Relaxed structures from a DFT study of interstitial Ar in ScAl7N8 (Cm)

They can include metastable forms and reference structures, such as a clean host or a free molecule. Learned potentials proposed many of the starting structures, and made any amorphous part.

A periodic cell (Al56ArN64Sc8, charge +2), relaxed in r2SCAN:
129
Lattice="-10.0372 -6.3218 -0.0035 10.0372 -6.3218 0.0035 0.0141 -6.3218 10.9645" pbc="T T T"
Al 0.025 -9.483 0.015
N 1.965 -9.482 0.011
Sc 4.991 -9.482 0.028
Al 5.025 -6.351 0.013
Al -5.012 -6.292 0.01
N -3.057 -6.308 0.034
N 6.981 -6.336 0.036
N -2.968 -3.161 0.009
Al 0.034 -3.161 0.033
N 1.98 -3.161 0.004
Sc 4.972 -3.161 0.012
Al -2.474 -11.064 0.888
Al -7.512 -7.864 0.903
Al -2.475 -7.902 0.89
N -5.649 -7.756 0.897
N 4.389 -4.887 0.901
Al 2.526 -4.78 0.907
Al 2.515 -11.068 0.95
N -0.599 -10.966 0.97
N -0.6 -8 0.97
Al 2.515 -7.897 0.95
Al 7.554 -7.924 0.958
N 4.403 -7.813 1.003
N -5.634 -4.83 1
Al -2.483 -4.719 0.955
N -0.602 -4.648 0.977
N -0.602 -1.673 0.977
N -3.101 -11.171 2.639
Al -5.007 -7.794 2.625
N -3.104 -7.798 2.643
Al 5.032 -4.847 2.631
Al -0.039 -11.025 2.747
N -8.138 -7.894 2.718
Al -0.039 -7.941 2.748
N 1.899 -4.75 2.721
Al 0.005 -4.735 2.728
Al 0.005 -1.587 2.728
N 1.882 -11.031 2.763
N 1.882 -7.934 2.763
Al 5.035 -7.892 2.755
N 6.95 -7.898 2.767
Al -5.002 -4.75 2.751
N -3.087 -4.746 2.764
N -5.619 -9.48 3.169
Al -2.77 -9.485 3.372
Al -7.495 -9.483 3.489
N -5.668 -6.32 3.541
N 4.369 -6.323 3.544
Al -2.434 -12.653 3.633
Al 2.488 -12.631 3.615
N -0.827 -9.483 3.582
Al 2.569 -9.483 3.645
Al 7.532 -9.483 3.636
Al -2.435 -6.313 3.633
Al 2.488 -6.335 3.616
N -0.606 -3.161 3.573
N -0.534 -12.641 3.654
N 4.475 -9.482 3.654
N -0.535 -6.325 3.654
N -4.538 -9.496 4.287
Sc -9.89 -9.483 5.446
N -7.699 -9.483 5.432
N -2.906 -12.69 5.494
Al 0.075 -12.669 5.463
Sc -4.993 -12.575 5.462
N 1.982 -12.636 5.476
Sc 0.006 -9.483 5.46
N 2.067 -9.483 5.477
Al 5.022 -9.482 5.49
N 6.971 -9.483 5.465
Sc -4.994 -6.385 5.463
N -2.907 -6.275 5.494
Al 0.074 -6.298 5.463
N 1.982 -6.33 5.476
Al -5.677 -9.484 5.679
Ar -2.854 -9.485 5.981
Al -2.463 -14.306 6.391
N -0.559 -14.168 6.435
Al 2.575 -11.047 6.414
N 4.457 -11 6.436
Al 7.575 -10.981 6.395
N 4.458 -7.962 6.434
Al 2.576 -7.918 6.413
N -0.559 -4.797 6.434
Al 2.514 -14.129 6.493
Al -7.525 -11.159 6.491
N -0.477 -11.19 6.488
N -0.478 -7.776 6.487
N -5.68 -11.048 6.596
N -5.678 -7.917 6.593
Al -2.196 -11.643 6.791
Al -2.197 -7.323 6.79
N -3.066 -14.231 8.211
Al 0.003 -14.218 8.232
N 1.991 -11.08 8.24
Al 5.047 -11.052 8.211
N 6.972 -11.056 8.215
Al 10.041 -11.069 8.235
N 1.991 -7.885 8.24
Al 5.047 -7.912 8.21
N 1.899 -14.209 8.26
Al 5.05 -14.225 8.291
N -8.139 -11.078 8.257
Al -4.988 -11.061 8.289
N -3.068 -11.09 8.314
Al 0.116 -11.074 8.265
N -3.068 -7.875 8.313
Al 0.116 -7.891 8.264
N -0.665 -12.632 8.986
N -5.638 -9.482 9.048
N 4.428 -9.482 9.01
N -0.665 -6.334 8.986
Al -2.455 -15.804 9.135
N -0.547 -15.804 9.138
Al 2.503 -15.804 9.135
N -5.535 -12.647 9.148
N -0.494 -9.483 9.137
Al 2.554 -9.482 9.125
Al -2.539 -12.688 9.216
Al 2.593 -12.65 9.154
Al -7.444 -12.636 9.151
N 4.503 -12.639 9.151
Al 7.499 -12.6 9.218
Al -2.407 -9.483 9.181
N -2.969 -15.805 10.945
N 2.036 -12.665 10.95
N -8.001 -12.622 10.947
Sc -0.019 -12.647 10.946
Sc 10.019 -12.641 10.949

A periodic cell (Al28ArN32Sc4, charge +4, atomic moments summing to 1.4 μB), relaxed in r2SCAN with forces of up to 0.19 eV/Å left:
65
Lattice="-5.0116 6.3218 5.4805 5.0116 6.3218 -5.4805 -5.0257 6.3218 -5.484" pbc="T T T"
Al 0.065 11.08 -8.21
Al -2.331 9.483 -7.775
N -0.553 9.483 -7.372
Al 2.438 9.483 -7.389
N -0.472 12.607 -7.253
Al -2.362 12.633 -7.234
Al 0.104 6.337 -5.471
N -2.894 6.325 -5.42
N 2.006 6.32 -5.419
Sc -4.964 6.371 -5.442
Sc 0.157 9.482 -5.441
N 2.332 9.482 -5.445
Sc -4.964 12.595 -5.442
N -2.894 12.64 -5.42
Al -4.944 15.804 -5.415
N -3.001 15.804 -5.432
Ar -2.9 9.482 -5.232
N -5.546 14.296 -4.483
Al -2.45 14.261 -4.54
N -5.546 17.313 -4.483
N -0.418 7.831 -4.423
Al 2.502 7.772 -4.372
N -0.418 11.134 -4.423
N -5.665 7.888 -4.305
N -5.664 11.076 -4.307
Al -2.16 7.4 -4.169
Al -2.16 11.565 -4.169
Al 0.115 4.942 -2.863
N 1.991 4.785 -2.75
N -3.054 4.75 -2.712
Al -4.947 14.208 -2.729
N -3.054 14.215 -2.712
Al -4.925 7.892 -2.618
N -3.012 7.877 -2.626
Al 0.115 7.921 -2.606
N 1.981 7.875 -2.593
Al 0.115 11.044 -2.607
Al -4.925 11.072 -2.619
N -3.012 11.089 -2.626
N -0.629 3.162 -2.291
N -0.602 6.321 -1.904
N -5.556 9.483 -1.867
N -0.602 12.644 -1.905
Al -7.445 9.483 -1.774
Al -2.377 9.483 -1.764
N -0.48 9.483 -1.757
Al -7.374 12.653 -1.754
N -5.483 12.679 -1.773
Al -2.475 6.275 -1.727
Al -2.475 12.69 -1.727
N 0.09 3.154 -1.22
Al -4.907 6.306 0.01
N -2.899 9.483 0.047
N -3.005 6.323 0.061
Sc -4.971 9.482 0.068
Al -0.774 3.16 0.428
N -5.592 7.744 0.944
Al -2.384 7.895 0.897
Al -7.462 11.026 0.94
Al -2.384 11.07 0.897
N -5.592 11.222 0.944
Al -2.509 4.871 1.108
Al -4.896 7.701 2.618
N -3.02 7.858 2.729
N -3.031 4.768 2.887

A periodic cell (Al56ArN64Sc8, charge +4, atomic moments summing to 1.4 μB), relaxed in r2SCAN:
129
Lattice="-10.0372 -6.3218 -0.0035 10.0372 -6.3218 0.0035 0.0141 -6.3218 10.9645" pbc="T T T"
N -2.98 -9.483 0.005
Al 0.027 -9.483 0.029
N 1.968 -9.483 0.023
Sc 4.995 -9.483 0.014
Al -5.017 -6.286 -0.002
N -3.068 -6.305 0.04
N 6.97 -6.339 0.042
N -2.968 -3.161 0.002
Al 0.026 -3.161 0.033
N 1.98 -3.161 0.014
Al -2.474 -11.086 0.868
Al 2.542 -11.069 0.943
Al -7.52 -7.87 0.906
Al -2.474 -7.881 0.869
Al 2.542 -7.895 0.943
N -5.643 -7.771 0.9
N 4.395 -4.873 0.903
Al 2.517 -4.774 0.909
N -0.609 -10.969 0.991
N -0.609 -7.997 0.991
Al 7.557 -7.931 0.955
N 4.426 -7.812 1.003
N -5.611 -4.831 1
Al -2.48 -4.713 0.952
N -0.6 -4.651 0.981
N -0.6 -1.67 0.981
Al -4.974 -7.7 2.572
Al 5.064 -4.944 2.576
N -3.103 -11.108 2.703
Al 0.059 -11.062 2.731
N -8.141 -7.879 2.726
N -3.103 -7.859 2.704
Al 0.059 -7.904 2.731
Al 10.027 -7.896 2.735
N 1.897 -4.765 2.729
Al -0.01 -4.747 2.732
N 1.942 -11.042 2.756
N 1.941 -7.924 2.755
Al 5.05 -7.912 2.755
N 6.966 -7.889 2.772
N -3.072 -4.756 2.769
Al -4.987 -4.732 2.752
Al -2.382 -9.484 3.131
N -5.72 -9.481 3.15
Al -7.689 -9.483 3.521
N -0.626 -9.483 3.541
N -5.646 -6.318 3.548
Al 2.504 -12.626 3.626
Al 2.591 -9.483 3.648
Al 7.545 -9.483 3.643
Al 2.504 -6.34 3.626
N 4.391 -6.326 3.551
N -0.575 -3.161 3.582
Al -2.421 -12.659 3.659
N -0.527 -12.627 3.659
N 4.496 -9.483 3.666
Al -2.421 -6.307 3.659
N -0.527 -6.339 3.658
N -5.013 -9.492 4.227
N -2.925 -12.682 5.498
Sc -5.007 -12.619 5.483
Al 0.064 -12.649 5.472
N 1.974 -12.607 5.475
Sc -9.96 -9.483 5.497
N -7.765 -9.483 5.466
Sc 0.041 -9.483 5.478
N 2.084 -9.483 5.478
Al 5.04 -9.482 5.499
N 6.995 -9.483 5.476
N 1.974 -6.359 5.474
Sc -5.007 -6.345 5.483
N -2.924 -6.284 5.498
Al 0.064 -6.317 5.472
Ar -2.964 -9.485 5.696
Al -5.868 -9.484 5.867
Al -2.469 -14.293 6.412
Al 2.576 -11.032 6.427
Al 7.569 -10.995 6.416
N 4.457 -7.978 6.45
Al 2.576 -7.933 6.428
N -0.567 -14.138 6.455
Al 2.449 -14.074 6.518
Al -7.589 -11.214 6.515
N -0.503 -11.168 6.487
N 4.456 -10.986 6.45
N -0.503 -7.797 6.487
N -0.566 -4.827 6.454
N -5.716 -11.084 6.604
N -5.714 -7.882 6.601
Al -2.223 -11.601 6.772
Al -2.223 -7.366 6.77
N -3.071 -14.23 8.228
N 1.979 -11.08 8.243
N 6.967 -11.058 8.231
Al 5.047 -11.049 8.221
N 1.979 -7.886 8.243
Al 5.047 -7.916 8.221
Al -0.014 -14.209 8.254
N 1.881 -14.199 8.281
Al 5.041 -14.22 8.302
N -8.157 -11.089 8.278
Al -4.997 -11.067 8.3
N -3.086 -11.073 8.293
Al 0.101 -11.07 8.27
Al 10.023 -11.078 8.258
N -3.085 -7.893 8.292
Al 0.101 -7.896 8.269
N -0.673 -12.622 9.003
N -5.656 -9.482 9.032
N 4.413 -9.483 9.008
N -0.672 -6.344 9.003
Al -2.455 -15.805 9.142
Al 2.483 -15.805 9.142
N -0.5 -9.483 9.143
Al 2.538 -9.483 9.128
N -0.553 -15.804 9.155
N -5.54 -12.653 9.151
Al -2.543 -12.676 9.21
Al -7.451 -12.646 9.16
Al 2.587 -12.641 9.162
N 4.498 -12.634 9.153
Al 7.496 -12.612 9.213
Al -2.409 -9.483 9.17
Sc -0.009 -12.644 10.949
Sc 4.991 -9.483 10.943
N 2.049 -12.66 10.961
Al 5.035 -12.679 10.965
N -7.988 -12.627 10.958
Sc 10.028 -12.643 10.952

A periodic cell (Al28ArN32Sc4, charge -1, atomic moments summing to 0.5 μB), relaxed in r2SCAN with forces of up to 0.15 eV/Å left:
65
Lattice="-5.0116 6.3218 5.4805 5.0116 6.3218 -5.4805 -5.0257 6.3218 -5.484" pbc="T T T"
Al 0.151 11.011 -8.254
Ar -2.181 12.145 -7.551
Al -2.581 9.413 -7.431
N -0.67 9.524 -7.447
Al -3.355 13.924 -6.54
N -3.033 15.655 -5.575
Sc 4.958 6.329 -5.472
N -3.037 9.537 -5.542
Sc -0.049 9.54 -5.512
N 2.022 9.507 -5.462
N 1.992 6.299 -5.43
Al -4.989 9.481 -5.447
N -3.148 12.77 -5.164
Al -2.456 7.905 -4.657
N -0.588 7.823 -4.597
Al -2.504 11.15 -4.554
Al 2.52 7.94 -4.514
N -5.626 7.997 -4.45
N -5.598 10.915 -4.457
N -0.594 11.238 -4.533
N -5.595 17.267 -4.51
N -5.649 14.371 -4.424
Al -2.38 14.2 -4.298
N 1.538 4.054 -3.239
N -2.957 8.011 -2.887
N -2.989 4.575 -2.836
Al -0.126 4.657 -2.842
Al -0.128 7.912 -2.793
N 1.825 8.177 -2.788
Al 0.027 11.128 -2.766
Al -4.845 7.958 -2.746
Al -4.933 11.064 -2.744
N -3.06 11.084 -2.737
Al -4.996 14.256 -2.719
N -3.098 14.246 -2.599
N -0.715 6.264 -2.071
Al -7.399 9.647 -1.959
Al -2.723 6.317 -1.928
N -5.557 9.495 -1.91
Al -2.411 9.507 -1.948
N -0.549 9.563 -1.903
N -0.641 12.66 -1.937
Al -2.44 3.14 -1.766
N -0.586 3.103 -1.757
N -4.732 6.336 -1.819
Al -7.431 12.627 -1.82
N -5.524 12.641 -1.837
Al -2.511 12.637 -1.806
N -2.852 9.384 -0.185
Al -4.793 6.35 0.041
Sc -0.329 6.346 -0.03
Al -0.067 9.426 -0.042
N -8.025 12.627 -0.036
Al -4.979 12.636 0.001
N -2.824 6.318 0.086
Sc -4.887 9.507 0.078
Al -2.469 10.926 0.833
Al -7.524 11.032 0.849
N -5.715 11.168 0.847
Al -2.435 4.702 0.967
N -5.533 7.809 1.017
Al -2.461 7.957 0.994
N -3.069 4.821 2.741
N -3.058 7.769 2.79
Al -4.93 7.905 2.789

A periodic cell (Al56ArN64Sc8, charge -1, atomic moments summing to 0.5 μB), relaxed in r2SCAN:
129
Lattice="-10.0372 -6.3218 -0.0035 10.0372 -6.3218 0.0035 0.0141 -6.3218 10.9645" pbc="T T T"
Al 0.025 -9.479 0.026
Al -5.021 -6.332 0.029
N -3.05 -6.343 0.021
Sc 0.02 -6.32 0.009
N 2.094 -6.316 0
Al 5.08 -6.31 0.016
N 7.031 -6.334 0.003
Al 0.003 -3.185 0.033
N 1.926 -3.172 0.002
Sc -4.877 -9.424 0.111
Al -2.459 -11.058 0.946
Al 2.51 -11.078 0.923
Al -2.451 -8.012 0.859
Al -7.559 -7.896 0.904
Al 2.601 -7.9 0.912
Al 7.554 -7.909 0.923
N -5.741 -7.779 0.923
Al 2.615 -4.724 0.909
N -0.568 -10.973 0.994
N -0.563 -7.983 1.004
N 4.478 -7.808 0.953
N -5.653 -4.832 0.955
N 4.49 -4.817 0.958
Al -2.477 -4.73 0.951
N -0.599 -4.674 1.025
N -0.599 -1.688 0.994
N -3.438 -8.542 2.281
N -3.081 -11.204 2.75
Al 4.924 -11.039 2.726
Al -5.09 -7.974 2.669
N 2.05 -8.008 2.682
Al -9.978 -7.902 2.731
N -8.105 -7.91 2.747
Al 0.184 -7.934 2.735
Al 4.987 -7.852 2.746
N 6.929 -7.809 2.722
Al 0.181 -4.707 2.733
N 2.055 -4.623 2.676
N -3.203 -4.455 2.678
N 1.935 -11.066 2.756
Al 0.028 -11.04 2.75
Al 5.029 -4.761 2.755
Ar -2.13 -6.793 3.402
Al -2.572 -9.578 3.528
N -0.646 -9.459 3.504
Al 7.622 -9.293 3.496
N -5.646 -6.366 3.485
N 4.316 -6.311 3.53
N -0.578 -3.153 3.513
Al 2.508 -12.658 3.611
Al 2.322 -6.311 3.636
Al -2.44 -12.655 3.668
N -0.513 -12.649 3.672
Al -7.449 -9.473 3.665
N -5.589 -9.511 3.716
Al 2.564 -9.494 3.665
N 4.438 -9.445 3.667
N 0.295 -6.298 3.715
Al -3.268 -5.076 4.406
N 7.092 -9.644 5.415
N -2.987 -12.687 5.474
Al 0.056 -12.658 5.505
N 2.029 -12.658 5.5
Sc 4.812 -12.623 5.524
Al 5.015 -9.58 5.49
N -7.987 -9.508 5.497
Al -4.959 -9.48 5.501
N -2.999 -9.471 5.456
Sc -0.068 -9.471 5.457
N 2.018 -9.481 5.485
Sc 4.919 -6.354 5.461
Sc -0.006 -3.196 5.471
Al 0.246 -6.337 5.566
N 2.185 -6.342 5.632
N -3.098 -6.237 5.8
Al 2.552 -14.279 6.444
Al -2.461 -14.225 6.407
Al -2.482 -11.102 6.404
Al -2.475 -7.87 6.44
N -0.573 -14.152 6.455
N -0.58 -11.177 6.462
Al -7.404 -11.039 6.462
N -5.531 -10.963 6.479
Al 2.494 -11.031 6.463
N 4.508 -8.078 6.484
N -5.612 -8.047 6.498
Al 2.621 -7.97 6.468
N -0.575 -7.783 6.462
N -0.495 -4.87 6.508
N 4.346 -10.948 6.567
Al 7.699 -11.131 6.664
N -3.044 -14.266 8.21
Al 0.056 -14.209 8.223
N 1.956 -14.211 8.245
Al -4.96 -11.057 8.234
N -3.055 -11.068 8.23
Al 0.023 -11.09 8.235
Al -4.97 -7.933 8.233
Al 0.051 -7.902 8.225
Al -9.919 -11.094 8.257
N -8.036 -11.08 8.258
N 1.923 -11.081 8.268
Al 5.051 -11.033 8.283
N 6.967 -11.044 8.323
Al 5.078 -7.962 8.254
N -3.063 -7.942 8.253
N 1.963 -7.917 8.256
N -0.618 -12.662 9.035
N -5.62 -9.494 9.039
N -0.61 -6.33 9.011
Al -2.368 -15.817 9.1
N -0.459 -15.812 9.115
Al 2.536 -15.805 9.137
Al -7.434 -12.663 9.14
N -5.517 -12.66 9.13
Al -2.501 -12.661 9.122
N 4.518 -12.656 9.146
Al 7.542 -12.668 9.139
Al 2.602 -12.645 9.142
Al -2.426 -9.5 9.129
N -0.523 -9.494 9.138
N 4.429 -9.485 9.126
Al 2.541 -9.494 9.163
N -2.81 -15.876 10.839
N -8.02 -12.633 10.936
N -2.915 -9.494 10.943
N 1.991 -15.801 10.964
Sc 10.004 -12.651 10.962
Sc -4.983 -9.496 10.961

A periodic cell (Al28ArN32Sc4, charge +4, net moment 2 μB), relaxed in HSE06 with forces of up to 0.36 eV/Å left:
65
Lattice="-5.0116 6.3218 5.4805 5.0116 6.3218 -5.4805 -5.0257 6.3218 -5.484" pbc="T T T"
Al 0.022 11.073 -8.092
N -0.734 9.529 -7.368
Al -2.588 9.468 -7.185
Al -2.484 12.639 -7.24
N -0.584 12.639 -7.243
Al -2.588 15.809 -7.185
N -2.813 6.317 -5.469
Sc -0.053 9.449 -5.455
Sc -4.926 6.317 -5.359
Al -0.855 6.317 -5.389
Al -5.01 9.496 -5.448
N -3.109 9.487 -5.4
N 2.021 9.477 -5.428
Sc -5.058 12.638 -5.435
N -2.996 12.639 -5.421
Al -0.049 12.638 -5.407
Al -5.01 15.781 -5.448
N -3.11 15.79 -5.399
Ar 1.681 6.319 -5.034
N -5.705 10.947 -4.511
Al -2.511 11.066 -4.518
N -0.63 11.125 -4.455
Al -2.511 14.211 -4.518
N -5.705 14.33 -4.511
N -0.706 7.852 -4.42
N -5.54 7.975 -4.427
Al -2.567 8.001 -4.398
N -5.54 17.302 -4.427
Al 2.76 8.408 -4.168
Al -5.148 10.907 -2.772
Al 0.083 10.925 -2.788
N -3.244 10.954 -2.755
N -3.243 14.323 -2.754
Al -5.148 14.37 -2.772
Al -0.032 4.761 -2.681
Al -0.032 7.872 -2.681
N -3.117 4.717 -2.619
N 1.888 4.715 -2.63
Al -4.989 7.883 -2.611
N -3.117 7.916 -2.619
N 1.888 7.919 -2.63
Al -3.289 12.638 -2.107
N -0.412 12.639 -2.003
N -0.645 6.317 -1.875
N -5.746 9.427 -1.887
Al -7.518 12.639 -1.915
Al -2.471 3.136 -1.769
N -0.56 3.135 -1.784
Al -2.527 6.317 -1.786
Al -2.47 9.498 -1.77
N -0.56 9.499 -1.784
N -5.448 12.639 -1.811
N -1.512 12.636 -1.375
N -3.12 6.317 0.034
Sc -5.065 9.506 0.025
N -2.991 9.478 0.052
Al -2.534 4.781 0.911
Al -2.534 7.853 0.911
N -5.642 7.83 1.025
Al -7.579 10.954 1.082
N -5.717 11.103 1.061
Al -2.252 10.548 1.311
Al -4.929 8.031 2.693
N -3.063 4.726 2.765
N -3.063 7.907 2.765

A periodic cell (Al28ArN32Sc4, charge +3, net moment 1 μB), relaxed in HSE06 with forces of up to 0.38 eV/Å left:
65
Lattice="-5.0116 6.3218 5.4805 5.0116 6.3218 -5.4805 -5.0257 6.3218 -5.484" pbc="T T T"
Al 0.004 11.034 -8.2
Al -2.629 9.481 -7.594
N -0.726 9.482 -7.339
N -0.479 12.601 -7.262
Al -2.372 12.63 -7.248
Al 0.11 6.338 -5.478
Sc -4.973 6.375 -5.452
Sc 0.163 9.483 -5.491
N 2.36 9.481 -5.462
Sc -4.972 12.59 -5.452
N -3.015 15.804 -5.452
N -2.911 6.331 -5.427
N 2.014 6.331 -5.416
N -2.911 12.634 -5.426
Al -4.957 15.805 -5.43
Ar -2.85 9.484 -4.98
N -5.536 14.293 -4.5
Al -2.488 14.265 -4.547
N -5.537 17.316 -4.5
N -0.398 7.841 -4.438
Al 2.528 7.801 -4.383
N -0.396 11.124 -4.437
N -5.646 7.897 -4.323
N -5.645 11.066 -4.324
Al -2.123 7.345 -4.149
Al -2.121 11.623 -4.146
Al 0.092 4.906 -2.875
N 1.975 4.832 -2.792
N -3.083 4.721 -2.711
N -3.083 14.245 -2.71
Al -5.008 14.253 -2.72
Al -4.925 7.886 -2.628
N -3.007 7.854 -2.615
Al 0.122 7.917 -2.618
N 1.99 7.887 -2.599
Al 0.123 11.047 -2.618
Al -4.925 11.078 -2.629
N -3.007 11.111 -2.614
N -0.515 3.161 -2.239
Al -2.441 3.161 -1.918
N -0.614 6.316 -1.92
N -5.537 9.482 -1.856
N -0.614 12.648 -1.92
Al -7.43 9.483 -1.783
Al -2.389 9.483 -1.76
N -0.489 9.482 -1.771
Al -7.383 12.656 -1.769
N -5.49 12.685 -1.782
Al -2.492 6.25 -1.725
Al -2.493 12.715 -1.724
N 0.416 3.158 -1.193
Al -4.901 6.305 0.002
N -2.917 9.482 0.045
N -2.996 6.313 0.063
Sc -4.985 9.483 0.085
Al -0.672 3.16 0.329
N -5.627 7.732 0.924
Al -2.38 7.902 0.91
Al -7.499 11.022 0.933
Al -2.381 11.063 0.91
N -5.628 11.232 0.924
Al -2.484 4.842 1.096
Al -4.92 7.737 2.605
N -3.036 7.809 2.687
N -3.022 4.755 2.88

A periodic cell (Al28ArN32Sc4, charge +2), relaxed in HSE06 with forces of up to 0.31 eV/Å left:
65
Lattice="-5.0116 6.3218 5.4805 5.0116 6.3218 -5.4805 -5.0257 6.3218 -5.484" pbc="T T T"
Al -0.02 11.028 -8.208
Al -2.719 9.481 -7.567
N -0.761 9.482 -7.337
Al -2.375 12.624 -7.257
N -0.48 12.598 -7.256
Al 0.115 6.342 -5.469
Sc -4.971 6.419 -5.459
Sc 0.173 9.482 -5.513
N 2.37 9.482 -5.485
Sc -4.971 12.549 -5.458
N -2.911 6.336 -5.431
N 2.019 6.346 -5.419
N -2.911 12.63 -5.429
Al -4.956 15.805 -5.433
N -3.01 15.805 -5.444
Ar -2.836 9.484 -4.952
N -5.526 14.278 -4.522
Al -2.485 14.258 -4.541
N -5.526 17.333 -4.521
Al 2.534 7.828 -4.386
N -0.393 7.855 -4.439
N -0.391 11.11 -4.439
N -5.651 7.92 -4.305
N -5.649 11.043 -4.308
Al -2.112 7.336 -4.143
Al -2.109 11.632 -4.141
N 1.98 4.849 -2.821
Al 0.076 4.859 -2.822
N -3.107 4.721 -2.713
N -3.107 14.243 -2.713
Al -5.032 14.259 -2.728
Al -4.934 7.892 -2.615
N -3.012 7.852 -2.613
Al 0.122 7.913 -2.618
N 1.989 7.894 -2.595
Al -4.933 11.072 -2.617
N -3.012 11.113 -2.613
Al 0.123 11.052 -2.618
N -0.545 3.163 -2.324
Al -2.411 3.16 -1.946
N -0.622 6.322 -1.917
N -0.623 12.643 -1.918
Al -7.422 9.482 -1.773
N -5.53 9.483 -1.817
Al -2.394 9.483 -1.758
N -0.492 9.483 -1.774
Al -7.387 12.663 -1.779
N -5.491 12.688 -1.777
Al -2.496 6.243 -1.728
Al -2.497 12.722 -1.727
N 0.502 3.149 -1.188
Al -4.895 6.301 0.013
N -2.919 9.483 0.044
N -2.991 6.297 0.06
Sc -4.992 9.482 0.134
Al -0.597 3.159 0.257
N -5.626 7.71 0.937
Al -2.373 7.893 0.904
Al -7.497 11.03 0.939
Al -2.374 11.071 0.906
N -5.627 11.254 0.935
Al -2.476 4.815 1.094
Al -4.934 7.787 2.662
N -3.029 7.792 2.656
N -3.022 4.747 2.884

A periodic cell (Al28ArN32Sc4, charge +1, net moment 1 μB), relaxed in HSE06 with forces of up to 0.15 eV/Å left:
65
Lattice="-5.0116 6.3218 5.4805 5.0116 6.3218 -5.4805 -5.0257 6.3218 -5.484" pbc="T T T"
Al 0.041 11.072 -8.291
N -0.403 9.449 -7.528
Al -2.251 9.489 -7.463
Al 2.362 9.467 -7.503
Al -2.435 12.585 -7.286
N -0.526 12.612 -7.317
Al -2.51 15.779 -7.309
Ar -4.036 8.763 -5.779
N -2.878 6.343 -5.462
Sc 0.006 9.457 -5.512
N 2.081 9.471 -5.505
N -2.939 12.576 -5.473
Al -5.001 15.769 -5.472
N -3.049 15.786 -5.468
Sc -5.036 6.334 -5.442
N -2.134 9.554 -5.439
N -5.597 14.243 -4.562
Al -2.478 14.179 -4.583
N -0.293 7.72 -4.461
Al -2.153 7.777 -4.457
N -5.776 10.948 -4.488
Al -2.276 11.161 -4.471
N -0.391 11.183 -4.459
N -5.618 17.279 -4.549
Al 2.258 7.733 -4.445
N -5.933 7.867 -4.423
N -3.109 4.78 -2.804
Al -5.053 7.897 -2.773
N -3.082 7.899 -2.809
Al -5.011 10.997 -2.781
N -3.076 11.022 -2.773
Al -4.965 14.148 -2.817
N -3.095 14.142 -2.793
Al -0.022 4.704 -2.738
N 1.94 4.692 -2.717
Al 0.044 11.077 -2.658
Al 0.05 7.84 -2.634
N 1.905 7.838 -2.6
N -0.782 3.151 -1.919
Al -2.527 6.313 -1.862
N -0.649 6.272 -1.918
N -5.638 9.456 -1.946
Al -2.454 9.458 -1.861
N -5.536 12.603 -1.861
N -0.62 12.654 -1.892
N -0.544 9.461 -1.835
Al -7.437 12.646 -1.818
Al -2.512 12.605 -1.848
Al -1.064 3.109 0.024
Sc 0.001 6.215 -0.004
Al -4.967 6.346 -0.008
N -3.057 6.355 -0.019
Sc -5.013 9.447 -0.024
N -2.954 9.444 -0.038
Al -4.967 12.533 -0.028
N -3.074 12.528 -0.031
Al -2.45 7.907 0.912
Al -2.472 10.993 0.91
Al -7.463 11.057 0.901
Al -2.641 4.837 1.017
N -5.613 7.795 0.957
N -5.591 11.096 0.968
Al -5.038 7.889 2.715
N -3.048 7.913 2.746
N -3.089 4.754 2.834

A periodic cell (Al28ArN32Sc4), relaxed in HSE06 with forces of up to 0.19 eV/Å left:
65
Lattice="-5.0116 6.3218 5.4805 5.0116 6.3218 -5.4805 -5.0257 6.3218 -5.484" pbc="T T T"
Sc -0.038 12.657 -10.905
Al 0.035 11.07 -8.287
N -0.394 9.45 -7.542
Al 2.336 9.472 -7.488
Al -2.257 9.487 -7.378
Al -2.434 12.585 -7.283
N -0.523 12.613 -7.306
Al -2.504 15.776 -7.304
Ar -4.129 8.601 -5.885
N -2.874 6.333 -5.461
N -2.098 9.526 -5.458
Sc -0.066 9.503 -5.488
N 2.081 9.469 -5.507
Sc -5.006 12.523 -5.488
N -2.92 12.562 -5.468
Al -4.994 15.766 -5.471
N -3.043 15.784 -5.462
N -5.581 14.234 -4.571
Al -2.473 14.168 -4.579
N -0.289 7.718 -4.452
Al -2.174 7.855 -4.507
N -5.779 10.945 -4.486
Al -2.235 11.089 -4.515
N -5.621 17.269 -4.546
Al 2.226 7.749 -4.446
N -5.965 7.857 -4.392
N -0.334 11.247 -4.421
N -3.117 4.79 -2.806
Al -5.054 7.896 -2.772
N -3.084 7.909 -2.814
Al -4.999 10.995 -2.788
N -3.065 11.022 -2.788
N -3.095 14.139 -2.793
Al -4.964 14.154 -2.816
Al -0.023 4.705 -2.738
N 1.941 4.69 -2.71
Al 0.038 7.842 -2.634
N 1.892 7.84 -2.585
Al 0.06 11.098 -2.644
N -0.809 3.17 -1.947
Al -2.523 6.324 -1.875
N -0.646 6.272 -1.912
N -5.63 9.458 -1.942
Al -2.449 9.465 -1.87
N -5.532 12.603 -1.865
Al -2.513 12.599 -1.854
N -0.624 12.663 -1.876
N -0.539 9.471 -1.832
Al -7.434 12.643 -1.816
Al -1.064 3.101 0.03
Al -4.947 6.364 0.002
N -3.038 6.366 -0.03
N -2.943 9.447 -0.041
Sc -4.999 9.459 -0.023
Al -4.975 12.546 -0.024
N -3.079 12.526 -0.032
Al -2.434 7.909 0.913
Al -2.472 10.994 0.922
Al -7.458 11.063 0.907
Al -2.666 4.825 1.007
N -5.609 7.816 0.952
N -5.587 11.1 0.967
Al -5.044 7.894 2.712
N -3.038 7.905 2.73
N -3.072 4.747 2.843
